Computed values

formula; case; theory; remark; enthalpy relative to the separated reactants at 298 K [kJ/mol]
the product complex of the gas-phase protolysis Zr(N(CH3)2)4 + CH3OH → Zr(N(CH3)2)3(CH3O) + HN(CH3)2; singlet; ωB97M-V//ωB97X-D3(BJ); not checked against measurements; -137.6
product complex of the gas-phase abstraction Ru(C6H6)(chd) + O → Ru(cyclo[CH2CHCHCHCHCH])(C6H6) + OH; "triplet; chd: 1,3-cyclohexadiene"; r²SCAN-D4//ωB97X-D3(BJ); not checked against measurements; -283.4
product complex of the gas-phase silylation Co(EtCp)2 + SiH4 → Co(EtCp)(SiH3) + EtCpH; "doublet; EtCpH: 1-ethylcyclopentadiene"; ωB97M-V//ωB97X-D3(BJ); not checked against measurements; 52.2
exit-channel complex of the gas-phase IrCl3 + SiH(CH3)3 → IrHCl2 + SiCl(CH3)3 ligand exchange; triplet electronic state; PW6B95-D3(BJ)//ωB97X-D3(BJ); "not checked against measurements; a run didn't converge; strong spin-orbit coupling is left out"; -162.4
reactant complex of the gas-phase ligand exchange Ru(CH3)Cp(CO)2 + AlCl3 → RuCpCl(CO)2 + Al(CH3)Cl2; multiplicity: singlet; ωB97M-V//ωB97X-D3(BJ); not checked against measurements; -62.7
reactant complex (RC) for the ligand-exchange reaction AlH2(CH3) + BH3 → AlH3 + BH2CH3 in the gas phase; multiplicity: singlet; ωB97M-V//ωB97X-D3(BJ); not checked against measurements; -168.9
the reactant complex of the gas-phase protolysis WO(OH)3Cl + H2O → WO(OH)4 + HCl; singlet; PBE0-D3(BJ)//ωB97X-D3(BJ); not checked against measurements; -49.1
reactant-side complex in the gas-phase protolytic ligand exchange GaF3 + CH3CH(CH3)OH → Ga(CH3CH(CH3)O)F2 + HF; multiplicity: singlet; PBE0-D3(BJ)//ωB97X-D3(BJ); not checked against measurements; -129.8